Formula  Case  Functional  Remark  Result
O at the Σ7 (321)[-111] symmetric tilt grain boundary in bcc Mo  interstitial, 5.38 solute atoms per nm²  r²SCAN + Landauer transport  this method missed its lab check on pure metals' clean boundaries; may not be converged  increase in resistance-area product over the clean boundary 0.334 fΩ m²; specific resistance 1.10 fΩ m²; average probability of electron reflection 56.7 %; Landauer conductance divided by cross-sectional area 0.5152 ×10¹⁵ S/m²
interstitial O at the (10 -6 -4 1)/(8 -6 -2 -9) asymmetric grain boundary (70°) of hcp Ru  site ranked 56 of 137 from the most stable by a learned potential, 0.99 solute atoms per nm²  LAK + Landauer transport  the same calculation in r2SCAN missed its lab check on pure metals' clean boundaries  increase in resistance-area product over the clean boundary 0.137 fΩ m²; specific resistance 0.902 fΩ m²; 1 − T̄ for electrons incident from the (10 -6 -4 1) grain (T̄ = mean transmission probability) 56.1 %; 1 − T̄ for electrons incident from the (8 -6 -2 -9) grain (T̄ = mean transmission probability) 61.4 %; Landauer conductance divided by cross-sectional area 0.6513 ×10¹⁵ S/m²